Calculated properties

crystal	space group	case	functional	result
monoclinic Ag2ZnSnSTe3	Cm	+2% equibiaxial strain in (001)	GGA-PBEsol	total energy per atom referenced to zero strain 3.003 meV per atom; mean in-plane normal stress in the tension-positive convention 0.842 GPa
triclinic Sn4SiCGe4	P1	+0.5% equibiaxial strain in (001)	r2SCAN meta-GGA	total energy per atom referenced to zero strain 0.398 meV per atom; mean in-plane normal stress in the tension-positive convention 0.629 GPa
Zr3GeO8	I-42m	+3.6% shear strain between [001] and [110]	rigid-ion Morse (force field)	total energy per atom referenced to zero strain -2.893 meV per atom; shearing stress -1.136 GPa
trigonal HgMg2S2Te	P3m1	uniaxial [0001] strain of +0.5%	revTPSS	total energy per atom referenced to zero strain 0.114 meV per atom; longitudinal stress in uniaxial tension (+) or compression (−) 0.275 GPa